Calculated properties

1. GaGe₂ (I4₁/amd): G₀W₀@r²SCAN G0W0 electron lifetime at 2 eV 10.7 fs, mean free path for inelastic scattering of 2 eV electrons at the G0W0 level 6.6 nm, mean free path for inelastic scattering of 5 eV electrons at the G0W0 level 2.3 nm, G0W0 hole lifetime at 2 eV 3.1 fs, hot-hole inelastic mean free path λh at 2 eV from one-shot GW 1.9 nm
2. Cu₅Te₄ (P4mm), start: r²SCAN: G₀W₀@r²SCAN G0W0 electron lifetime at 2 eV 11.6 fs, mean free path for inelastic scattering of 2 eV electrons at the G0W0 level 6.8 nm, G0W0 hole lifetime at 2 eV 4.4 fs, hot-hole inelastic mean free path λh at 2 eV from one-shot GW 0.8 nm, mean free path for inelastic scattering of 5 eV electrons at the G0W0 level 1.4 nm
3. Mo₂Tc (I4/mmm): G₀W₀@r²SCAN G0W0 electron lifetime at 2 eV 5.8 fs, mean free path for inelastic scattering of 2 eV electrons at the G0W0 level 2.2 nm, mean free path for inelastic scattering of 5 eV electrons at the G0W0 level 1.6 nm, G0W0 hole lifetime at 2 eV 11.4 fs, hot-hole inelastic mean free path λh at 2 eV from one-shot GW 6.2 nm
4. ScHf₃C₄ (R3̄m), start: r²SCAN: G₀W₀@r²SCAN G0W0 electron lifetime at 2 eV 13.1 fs, mean free path for inelastic scattering of 2 eV electrons at the G0W0 level 11.9 nm, G0W0 hole lifetime at 2 eV 4.3 fs, hot-hole inelastic mean free path λh at 2 eV from one-shot GW 0.9 nm, mean free path for inelastic scattering of 5 eV electrons at the G0W0 level 2.8 nm
5. Ti₄GaC₃ MAX phase: G₀W₀@r²SCAN G0W0 electron lifetime at 2 eV 9.2 fs, mean free path for inelastic scattering of 2 eV electrons at the G0W0 level 2.5 nm, mean free path for inelastic scattering of 5 eV electrons at the G0W0 level 0.5 nm, G0W0 hole lifetime at 2 eV 12.5 fs, hot-hole inelastic mean free path λh at 2 eV from one-shot GW 4.3 nm
6. ZrP (Fm-3m): G₀W₀@r²SCAN G0W0 electron lifetime at 2 eV 5.7 fs, mean free path for inelastic scattering of 2 eV electrons at the G0W0 level 3.4 nm, mean free path for inelastic scattering of 5 eV electrons at the G0W0 level 1.3 nm, G0W0 hole lifetime at 2 eV 12.1 fs, hot-hole inelastic mean free path λh at 2 eV from one-shot GW 8.6 nm
7. HfTaC₂ (R3̄m): G₀W₀@r²SCAN G0W0 electron lifetime at 2 eV 10.5 fs, mean free path for inelastic scattering of 2 eV electrons at the G0W0 level 8.2 nm, mean free path for inelastic scattering of 5 eV electrons at the G0W0 level 1.8 nm, G0W0 hole lifetime at 2 eV 17.7 fs, hot-hole inelastic mean free path λh at 2 eV from one-shot GW 13.2 nm
8. ScTiV₂ (Fm3̄m), start: r²SCAN: G₀W₀@r²SCAN G0W0 electron lifetime at 2 eV 6.3 fs, mean free path for inelastic scattering of 2 eV electrons at the G0W0 level 1.2 nm, G0W0 hole lifetime at 2 eV 2.4 fs, hot-hole inelastic mean free path λh at 2 eV from one-shot GW 0.7 nm, mean free path for inelastic scattering of 5 eV electrons at the G0W0 level 0.3 nm
9. MgSb₂ (Immm): G₀W₀@r²SCAN G0W0 electron lifetime at 2 eV 9.9 fs, mean free path for inelastic scattering of 2 eV electrons at the G0W0 level 8.5 nm, mean free path for inelastic scattering of 5 eV electrons at the G0W0 level 2.5 nm, G0W0 hole lifetime at 2 eV 7.2 fs, hot-hole inelastic mean free path λh at 2 eV from one-shot GW 5.3 nm
10. Al₁₅Si₄ (I4̄3d), start: r²SCAN: G₀W₀@r²SCAN G0W0 electron lifetime at 2 eV 11.7 fs, mean free path for inelastic scattering of 2 eV electrons at the G0W0 level 7.7 nm, G0W0 hole lifetime at 2 eV 10.9 fs, hot-hole inelastic mean free path λh at 2 eV from one-shot GW 7.7 nm, mean free path for inelastic scattering of 5 eV electrons at the G0W0 level 1.4 nm
11. NiSi₂ (Fm3̄m): G₀W₀@r²SCAN G0W0 electron lifetime at 2 eV 10.6 fs, mean free path for inelastic scattering of 2 eV electrons at the G0W0 level 8.9 nm, mean free path for inelastic scattering of 5 eV electrons at the G0W0 level 4.1 nm, G0W0 hole lifetime at 2 eV 13.1 fs, hot-hole inelastic mean free path λh at 2 eV from one-shot GW 9.0 nm
12. rocksalt WC: G₀W₀@r²SCAN G0W0 electron lifetime at 2 eV 3.0 fs, mean free path for inelastic scattering of 2 eV electrons at the G0W0 level 1.1 nm, mean free path for inelastic scattering of 5 eV electrons at the G0W0 level 1.8 nm, G0W0 hole lifetime at 2 eV 9.3 fs, hot-hole inelastic mean free path λh at 2 eV from one-shot GW 7.5 nm
13. Zn₂PbN (P6₃/mmc): G₀W₀@r²SCAN G0W0 electron lifetime at 2 eV 11.1 fs, mean free path for inelastic scattering of 2 eV electrons at the G0W0 level 12.0 nm, mean free path for inelastic scattering of 5 eV electrons at the G0W0 level 2.0 nm, G0W0 hole lifetime at 2 eV 6.6 fs, hot-hole inelastic mean free path λh at 2 eV from one-shot GW 4.0 nm
14. α-WSi₂: G₀W₀@r²SCAN G0W0 electron lifetime at 2 eV 26.1 fs, mean free path for inelastic scattering of 2 eV electrons at the G0W0 level 19.0 nm, mean free path for inelastic scattering of 5 eV electrons at the G0W0 level 4.1 nm, G0W0 hole lifetime at 2 eV 23.8 fs, hot-hole inelastic mean free path λh at 2 eV from one-shot GW 11.7 nm
15. Y₅SbTe₄ (I4/mmm), start: r²SCAN: G₀W₀@r²SCAN G0W0 electron lifetime at 2 eV 3.4 fs, mean free path for inelastic scattering of 2 eV electrons at the G0W0 level 1.3 nm, G0W0 hole lifetime at 2 eV 11.1 fs, hot-hole inelastic mean free path λh at 2 eV from one-shot GW 5.6 nm, mean free path for inelastic scattering of 5 eV electrons at the G0W0 level 0.6 nm
16. AuSn₂ (P3̄m1): G₀W₀@r²SCAN G0W0 electron lifetime at 2 eV 10.2 fs, mean free path for inelastic scattering of 2 eV electrons at the G0W0 level 13.8 nm, mean free path for inelastic scattering of 5 eV electrons at the G0W0 level 3.3 nm, G0W0 hole lifetime at 2 eV 8.2 fs, hot-hole inelastic mean free path λh at 2 eV from one-shot GW 10.3 nm